Calculated properties

1. Au2Ga in Fm-3m: OFR2 computed energy gap 0.00 eV
2. ordered AuCd0.5Zn0.5 in I4/mmm: r2SCAN density of states within about 0.2 eV of the Fermi energy 0.236 states/eV per atom, mean Fermi velocity ⟨v_F⟩ 15.09 10⁵ m/s, E − E(P4/mmm) 51.98 meV per atom
3. In5AlP5Sb in P3m1: r²SCANh computed energy gap 0.22 eV
4. Mg2PbHg4Se7 in R3m, at 2 GPa: HSE06 a-axis lattice constant 4.289 angstrom, cell length c 75.69 angstrom, density 6.657 g/cm³, average nearest-neighbor distance ⟨d_NN⟩ 2.621 angstrom, distance from lead to the closest atom in its first coordination shell 2.856 angstrom, distance from Pb to its farthest first-shell neighbor 3.084 angstrom